DFT results

We ran r²SCAN+rVV10 on the reaction Mo(NMe2)4 → Mo(NMe2)3* + NMe2* (with further changes of bonds; Mo(NMe2)4 = tetrakis(dimethylamido)molybdenum) on hydroxylated monoclinic ZrO2(-111), with 4.5 bridging OH per nm² (1.33 nm² cell) (remark: its electronic state is in doubt) and found that its Mo–O separation at the saddle point for the bond that forms is 2.12 Å, its N–Zr separation at the saddle point for the bond that forms is 2.35 Å, its d_TS(Mo–N) of the bond cleaved in the reaction is 3.00 Å and its minimum possible magnitude of the transition state's imaginary frequency is 103 1/cm.

When the reaction MoO2Cl2 → MoO2Cl* + Cl* (dissociative adsorption) on bare WO3(001) slab of the monoclinic polymorph (in-plane supercell area 1.08 nm²) is calculated with r²SCAN+rVV10, the TS distance between the Mo and O atoms that become bonded is 1.89 Å, the TS distance between the Cl and W atoms that become bonded is 2.53 Å, the TS bond length of the Mo–Cl bond that is cleaved is 3.11 Å and the lower-bound estimate of the transition structure's imaginary frequency is 59 1/cm.

We ran r²SCAN+rVV10 on the reaction MoO2(acac)2 → MoO(acac)2* + O* (MoO2(acac)2 = bis(acetylacetonato)dioxomolybdenum) on clean (110) surface of molybdenum (in-plane cell area 1.54 nm²) (remark: an unconfirmed saddle; other bonds change too) and found that its d_TS(Mo–O) of the bond cleaved in the reaction is 2.59 Å and its minimum possible magnitude of the transition state's imaginary frequency is 38 1/cm.

We ran r²SCAN+rVV10 on the reaction Mo(cht)(CO)3 → Mo(cht)(CO)2* + CO (Mo(cht)(CO)3 = tricarbonyl(cycloheptatriene)molybdenum) on a-SiO2 with an OH site density of 4.1 sites/nm² (in-plane cell area 1.45 nm²) (remark: one patch of a glass that a learned potential made; the slab has a lower form) and found that its Mo–O separation at the saddle point for the bond that forms is 2.64 Å, its d_TS(Mo–C) of the bond cleaved in the reaction is 3.02 Å and its minimum possible magnitude of the transition state's imaginary frequency is 69 1/cm.

When the reaction MoOF4 → MoF4* + O* on clean (110) surface of tungsten (in-plane cell area 1.13 nm²) is calculated with r²SCAN+rVV10, the d_TS(Mo–O) of the bond cleaved in the reaction is 2.35 Å, the minimum possible magnitude of the transition state's imaginary frequency is 101 1/cm and the zero-point correction to the activation energy measured from the separated reactants is -0.02 eV.